Computed values

With PET-OMat-S (machine-learned potential), we obtain for a (1 0 0)-oriented TaMo$_2$Si$_6$ surface in No. 12 (film 17.8 angstroms in thickness) a surface energy of 2.39 J/m².
With MEAM (force field), we obtain for a (1 0 0)-oriented Nb$_2$Fe surface in No. 140 (film 6.0 angstroms in thickness) a surface energy of 2.02 J/m².
Calculations on a (0 0 1)-oriented MgAu$_8$Al$_2$ surface in No. 12 (film 12.4 angstroms in thickness) with PET-OMAD-S (machine-learned potential) yield a surface energy of 1.13 J/m².
Calculations on the (10-10) surface of Hf6AuAs2 in P-62m (19.3 Å film) with SOGGA (remark: doubtful: it includes the strain energy of another functional's geometry) yield a surface energy of 1.99 J/m².
Calculations on a (1 0 0)-oriented Hf$_2$Ti$_2$BiSb surface in No. 107 (film 7.9 angstroms in thickness) with vdW-DF3-opt1 (remark: doubtful: it includes the strain energy of another functional's geometry) yield a surface energy of 1.72 J/m².
With PBEsol, we obtain for a (0 0 1)-oriented TiAu$_2$Zn$_2$ surface in No. 63 (film 8.6 angstroms in thickness) a surface energy of 1.42 J/m².
With LDA, we obtain for the (010) surface of Ir3Zn2Ga in Cmmm (12.7 Å film) (remark: doubtful: it includes the strain energy of another functional's geometry) a surface energy of 2.64 J/m².
Calculations on a (1 0 1)-oriented FeCu$_2$Al$_4$ surface in No. 139 (film 3.8 angstroms in thickness) with r2SCAN yield a surface energy of 1.66 J/m².
With WC, we obtain for the (10-10) surface of MgSc4PtCu2 in R-3m (6.7 Å film) (remark: doubtful: it includes the strain energy of another functional's geometry) a surface energy of 1.62 J/m².
Calculations on a (1 0 0)-oriented SrAgIn$_2$Sn surface in No. 107 (film 4.6 angstroms in thickness) with PBEsol yield a surface energy of 0.72 J/m².
Calculations on a (0 0 1)-oriented NbGa surface in No. 141 (film 4.9 angstroms in thickness) with PET-OMat-S (machine-learned potential) yield a surface energy of 1.46 J/m².
Calculations on the (010) surface of TaO2 in P21/c (7.2 Å film) with r2SCAN yield a surface energy of 1.32 J/m².